Formula	Space group	Case	Theory	Frequency below which heat is carried (50%) [cm-1]	Frequency below which heat is carried (90%) [cm-1]
Ti2BaF10	C2/c, no. 15	absolute temperature 300 K	r²SCAN	46	416
Zn4RbAs3	P4/mmm, no. 123	absolute temperature 300 K	r²SCAN	44	95
Ti2NiO5	C2/c, no. 15	absolute temperature 300 K	r2SCAN+U	83	224
CaSc2Te4	P2/m	at 600 K	r2SCAN+rVV10	49	112
CuK5Sb2	R-3m, no. 166	absolute temperature 300 K	r2SCAN+rVV10	31	80
AgK2Sb	Cmcm, no. 63	absolute temperature 300 K	r2SCAN+rVV10	28	94
CoTi4(PO4)6	R-3	at 600 K	r2SCAN+U	69	364
bismuth tellurochloride	P63mc, no. 186	absolute temperature 300 K	r2SCAN+rVV10	30	64
ZnCuBa2O2Se2	P3m1, no. 156	absolute temperature 300 K	r²SCAN	45	113
Tm2CuS2O14Te2	P-1, no. 2	absolute temperature 600 K	r²SCAN	47	412
MgCaBaAsP	Cmc21, no. 36	absolute temperature 600 K	r2SCAN+rVV10	46	160
Sr3Te2S	I4/mmm, no. 139	absolute temperature 300 K	r2SCAN+rVV10	44	102